Calculated properties

formula	space group	functional	calculated E_g^dir − E_g (DD-RSH-CAM) [eV]
hafnium diselenide	P3̄m1, No. 164	DD-RSH-CAM with spin-orbit coupling	1.18
RbHfF5	Cmce	DD-RSH-CAM with spin-orbit coupling	0.03
CdGe2O5	P-1	DD-RSH-CAM with spin-orbit coupling	0.15
Rb₂TiTe₃O₁₂	R3̄m, No. 166	DD-RSH-CAM with spin-orbit coupling	0.29